When SiFI₃ on Si-terminated TaSi₂(101̄2) is calculated with rev-vdW-DF2, the fluorine–silicon bond length in the adsorbate is 1.60 Å and the maximum Si–I bond distance in the adsorbate is 2.46 Å.
We ran rev-vdW-DF2 on SiH₂F₂ adsorbed on the Ni/Si termination of NiSi(111) and found that its fluorine–silicon bond length in the adsorbate is 1.60 Å and its maximum Si–H bond distance in the adsorbate is 1.49 Å.
We ran rev-vdW-DF2 on surface-bound SiFI₃ on silicon-terminated tetragonal WSi₂(112) and found that its fluorine–silicon bond length in the adsorbate is 1.60 Å and its maximum Si–I bond distance in the adsorbate is 2.48 Å.
We ran rev-vdW-DF2 on SiH₃F adsorbed on the Si-terminated (101̄1) surface of hexagonal MoSi₂ and found that its fluorine–silicon bond length in the adsorbate is 1.61 Å and its maximum Si–H bond distance in the adsorbate is 1.50 Å.
We ran rev-vdW-DF2 on SiCl3F adsorbed on Si-terminated IrSi(011) (axes b < a < c) and found that its fluorine–silicon bond length in the adsorbate is 1.59 Å and its silicon–chlorine bond length in the adsorbate is 2.03 Å.
When SiF₂I₂ adsorbed on Si-terminated TiSi₂(111) (Strukturbericht C54) is calculated with rev-vdW-DF2, the fluorine–silicon bond length in the adsorbate is 1.59 Å and the maximum Si–I bond distance in the adsorbate is 2.43 Å.